Computed values

Rh(CH$_2$CHCH)(CO)$_2$ adsorbate on Si-terminated RhSi(011) with the MnP structure (lattice axes b < a < c) by rev-vdW-DF2 → shortest bond from adsorbate Rh to surface Si 2.45 Å, shortest bond from adsorbate Rh to surface Rh 2.73 Å, shortest bond from adsorbate C to surface Si 1.90 Å, shortest bond from adsorbate C to surface Rh 2.10 Å, longest Rh-C bond length within the adsorbate 2.35 Å, longest C-C bond length within the adsorbate 1.52 Å